DFT results

According to PET-OMat-S (machine-learned potential), a neutral tungsten vacancy (site 1 of 2) in Co12W2TaTi in No. 38 (32-atom cell, from the pure elements) has a defect formation enthalpy ΔH_f of 3.27 eV. At the WC level, Al2Co in No. 225 shows a density of states within about 0.4 eV of the Fermi energy of 0.598 states/eV per atom. According to r2SCAN+D3(BJ), an ordered Zr0.5Ti0.5Si2(100) slab in No. 51 (7.2 Å film) has an electron work function of 4.36 eV. At the HSE06 hybrid DFT level, Sn substituting for Al in BeLa3AlS7 in P63 (1 in 4) shows a ΔE_sub of 3.16 eV. According to HSE06+D3(BJ), PtNb2Se6 in C2/m has a theoretical bandgap of 0.00 eV. At the rVV10 level, InSb3S6 in No. 11 shows an average volume per atom of 26.0 A^3/atom. At the HSE06 hybrid DFT level, Pb3SSe2 in No. 11 shows an E_form of -0.59 eV atom⁻¹. According to HSEsol, Rh3CaGe2 in No. 191 has a theoretical bandgap of 0.00 eV. Experimentally, CdSe (hexagonal, P63mc) has an electron affinity of 4.95 eV. At the DFT-LDA level, a CdSe(001) slab in No. 136 (10.8 Å film) shows an E_vac − E_CBM of 4.79 eV. According to HSE06 hybrid DFT, SnCd2Pd3Gd3 in No. 38 has a density of states within about 0.4 eV of the Fermi energy of 0.498 states/eV per atom, a DOS spin polarization near E_F of 11.57 %, a maximum spin magnetic moment on a single atom of 7.225 μ_B and an enthalpy of mixing ΔH_mix from the P-62m end members GdPdSn and GdPdCd of 8.005 meV per atom. According to r2SCAN meta-GGA, a GaAu3Mg4(110) slab in No. 123 (11.6 Å film) has a theoretical bandgap of 0.00 eV. According to MS-PBEl, a neutral copper vacancy (next to 12 Cu) in AlCu7 in No. 225 (32-atom cell) has a density of states within about 0.4 eV of the Fermi energy of 0.295 states/eV per atom. According to HSE06 hybrid DFT, a neutral carbon vacancy in Fe3TiC in No. 221 (35-atom cell, from the pure elements) (remark: doubtful: it includes the strain energy of another functional's geometry) has a defect formation enthalpy ΔH_f of 0.96 eV. At the AM05 level, an indium-for-niobium substitution in Nb4N5 in No. 87 (1 in 16) (remark: doubtful: it includes the strain energy of another functional's geometry) shows a ΔE_sub of 5.07 eV. According to PET-OMat-S (machine-learned potential), Ir3Ru3Zr2HfSc3 in No. 44 has an aggregate shear-wave velocity V_S of 2.692 km s⁻¹ and a Θ_D (elastic) of 347.3 K. According to optB88-vdW, Cr5MgTe8 in No. 216 has a density of states within about 0.4 eV of the Fermi energy of 0.290 states/eV per atom, a DOS spin polarization near E_F of 89.85 % and a maximum spin magnetic moment on a single atom of 4.024 μ_B.